DFT results

1. trigonal ordered Ge0.5Si4.5C in P3m1, As_Si center (site 2 of 9), 11.1% As: DFT (PBEsol) electronic DOS in a window of about ±0.4 eV centered on the Fermi energy 0.217 states/eV per atom
2. Nb3SnS8 in Imm2, neutral Nb vacancy (site 2 of 2), 24-atom cell: PBE+D3(BJ) (remark: doubtful) electronic DOS in a window of about ±0.4 eV centered on the Fermi energy 0.458 states/eV per atom
3. PtHfSe2Te2, Ti_Hf center in a sheet, 1 in 6: DFT-LDA (remark: doubtful) electronic DOS in a window of about ±0.4 eV centered on the Fermi energy 0.263 states/eV per atom
4. trigonal Hf2CN in P-3m1: r2SCAN+SOC electronic DOS in a window of about ±0.4 eV centered on the Fermi energy 0.274 states/eV per atom